## TiNbAl2 (#139), temperature: 1600
PET-MAD results
maximum minus minimum axial CTE (300–1600 K, uMLIP MD): 2.2 ppm/K

## ordered Ta0.5Nb0.5C (#141), temperature: 1600
PET-MAD results
maximum minus minimum axial CTE (300–1600 K, uMLIP MD): 0.3 ppm/K

## CaMg15O16 (Cmmm), temperature: 1600
PET-MAD results
maximum minus minimum axial CTE (300–1600 K, uMLIP MD): 0.4 ppm/K

## GdHf16V(CN2)9N18 (#143), temperature: 1600
PET-OMat results
maximum minus minimum axial CTE (300–1600 K, uMLIP MD): 3.0 ppm/K